DFT results

vdW-DF2 predicts that the (100) AuCu₂NiSn₂ surface [C2/m, monoclinic] (6.5 Å thick) (remark: doubtful) has a D(E) averaged from about 0.2 eV below to about 0.2 eV above EF of 0.602 states/eV per atom.
HSE03 gives the (001) Rh₂ZnIn₅ surface [P4₂/m, tetragonal] (7.1 Å thick) a D(E) averaged from about 0.2 eV below to about 0.2 eV above EF of 0.414 states/eV per atom.
hybrid DFT (HSE06) predicts that the (101̄0) Sc₂FeCo₃ surface [P6₃/mmc, hexagonal] (12.6 Å thick) has a D(E) averaged from about 0.2 eV below to about 0.2 eV above EF of 0.274 states/eV per atom, an electron spin polarization in an energy window around EF of 31.36 % and a maximum spin magnetic moment on a single atom of 2.973 μB.
r2SCAN+rVV10 predicts that BaCoSi₂ [Pmmn, orthorhombic] has a D(E) averaged from about 0.2 eV below to about 0.2 eV above EF of 0.510 states/eV per atom.
DFT (r2SCAN) predicts that Co₃Ga₂Al₂ [R3̄m, rhombohedral] has a D(E) averaged from about 0.2 eV below to about 0.2 eV above EF of 0.691 states/eV per atom, a polycrystalline shear modulus in the Voigt-Reuss-Hill approximation of 75.96 GPa, a Hill-averaged Young's modulus of 197.1 GPa, an elastic tensor component C11 of 300.0 GPa, an elastic tensor component C12 of 106.9 GPa and an elastic tensor component C13 of 83.93 GPa.
HSEsol+SOC predicts that Sc₅IrNi₄ [P4/mmm, tetragonal] has a D(E) averaged from about 0.2 eV below to about 0.2 eV above EF of 0.455 states/eV per atom.
AM05 predicts that Ti₃Cu₂Al₄ [C2/m, monoclinic] has a D(E) averaged from about 0.2 eV below to about 0.2 eV above EF of 0.616 states/eV per atom.
hybrid DFT (HSE06) predicts that the (010) Pt₆NiZn₂ surface [Fmmm, orthorhombic] (11.2 Å thick) has a D(E) averaged from about 0.2 eV below to about 0.2 eV above EF of 0.357 states/eV per atom, an electron spin polarization in an energy window around EF of 2.93 % and a maximum spin magnetic moment on a single atom of 1.452 μB.
DFT (PBEsol) predicts that the (010) Ta₂Mo₂C₃ surface [C2/m, monoclinic] (7.7 Å thick) has a D(E) averaged from about 0.2 eV below to about 0.2 eV above EF of 0.542 states/eV per atom.
HISS predicts that Hf₄Fe [I4/m, tetragonal] has a D(E) averaged from about 0.2 eV below to about 0.2 eV above EF of 0.662 states/eV per atom, an electron spin polarization in an energy window around EF of -0.76 % and a maximum spin magnetic moment on a single atom of 1.755 μB.
mBEEF gives the (100) La₅Ga₂ surface [C2/c, monoclinic] (8.0 Å thick) a D(E) averaged from about 0.2 eV below to about 0.2 eV above EF of 1.158 states/eV per atom.
DFT (PBEsol) gives the (11-20) surface of CuSe2 [P63/mmc] (9.5 Å film) a D(E) averaged from about 0.2 eV below to about 0.2 eV above EF of 0.578 states/eV per atom.
hybrid DFT (HSE06) gives the (010) surface of AgCu2AuSn2 [Cmcm] (12.6 Å film) a D(E) averaged from about 0.2 eV below to about 0.2 eV above EF of 0.243 states/eV per atom.
DFT (r2SCAN) predicts that the (11-20) surface of TaMoN2 [P-6m2] (5.7 Å film) has a D(E) averaged from about 0.2 eV below to about 0.2 eV above EF of 0.423 states/eV per atom.
hybrid DFT (HSE06) predicts that the (11-20) surface of Hf2CSb [R-3m] (5.1 Å film) has a D(E) averaged from about 0.2 eV below to about 0.2 eV above EF of 0.435 states/eV per atom.
DFT (PBEsol) gives the (101) Ti₅Co₄Cu surface [P4/mmm, tetragonal] (11.5 Å thick) a D(E) averaged from about 0.2 eV below to about 0.2 eV above EF of 1.130 states/eV per atom, an electron spin polarization in an energy window around EF of 2.32 % and a maximum spin magnetic moment on a single atom of 0.781 μB.